Calculated properties

RbTaOF4 (#12) | r2SCAN+rVV10 | formation energy -3.42 eV per atom
copper tungsten sulfide (Cu2WS4) (#121) | DFT (PBE) | formation energy -0.47 eV per atom
CsGaCl4 (I-4) | r2SCAN+rVV10 | formation energy -1.85 eV per atom
Lu2Zr5O13 (P1) | r2SCAN meta-GGA | formation energy -3.74 eV per atom
KNaPt4Si2 (#123), spin-paired calculation | r2SCAN meta-GGA | formation energy -0.42 eV per atom
RbSiBO4 (#159) | DFT (PBE) | formation energy -2.45 eV per atom
Ba2SrTl (#87) | r2SCAN+rVV10 | formation energy -0.30 eV per atom
CaBe2Ge2-type NdNi2As2 | DFT (PBE) | formation energy -0.82 eV per atom
NbIr3 (Pm-3m) | r2SCAN meta-GGA | formation energy -0.68 eV per atom
BaAg2In2 (#139) | DFT (PBE) | formation energy -0.30 eV per atom
WC-type ruthenium monoboride | DFT (PBE) | formation energy -0.33 eV per atom
Ba2LaRuO6 (#12) | r2SCAN meta-GGA | formation energy -2.65 eV per atom
UNiAs (#194) | r2SCAN meta-GGA | formation energy -0.81 eV per atom
Ba2CuO2Br (R-3m) | DFT (PBE) | formation energy -2.07 eV per atom
trivanadium heptaoxide (V3O7) (#8) | r2SCAN meta-GGA | formation energy -2.48 eV per atom [observed: V3O7 (C2/c): formation enthalpy = -2327.9 kJ/mol (298 K)]
ZnFe2Se4 (#121) | r2SCAN meta-GGA | formation energy -0.47 eV per atom
CeNiIr4 (#160) | r2SCAN meta-GGA | formation energy -0.17 eV per atom
Li3WO3F3 (#8) | r2SCAN+rVV10 | formation energy -2.81 eV per atom
NaCaYF6 (#143) | r2SCAN meta-GGA | formation energy -4.09 eV per atom
MgCoNiGa (F-43m) | r2SCAN meta-GGA | formation energy -0.19 eV per atom
CsV4Sb12 (#204) | r2SCAN meta-GGA | formation energy -0.12 eV per atom
Sr2MnZrO6 (Fm-3m) | r2SCAN meta-GGA | formation energy -3.11 eV per atom
Ni3Pt (#62) | r2SCAN meta-GGA | formation energy -0.06 eV per atom
KCuFe2Se4 (#3) | r2SCAN+rVV10 | formation energy -0.62 eV per atom
CsRbBa2Br6 (#71) | r2SCAN meta-GGA | formation energy -2.28 eV per atom
Pt4Se3Cl2 (#164) | r2SCAN+rVV10 | formation energy -0.42 eV per atom
Li3ScBi2 (#122) | r2SCAN meta-GGA | formation energy -0.67 eV per atom
RaMnO2 (#15) | r2SCAN+U | formation energy -2.31 eV per atom
LiMnAlSb2 (P-4m2) | r2SCAN meta-GGA | formation energy -0.35 eV per atom
LiTlHgTe2 (#119) | r2SCAN meta-GGA | formation energy -0.53 eV per atom
NaLi2Cd3P3 (I-4m2) | r2SCAN meta-GGA | formation energy -0.51 eV per atom
NaLuSe2 (#194) | r2SCAN meta-GGA | formation energy -1.88 eV per atom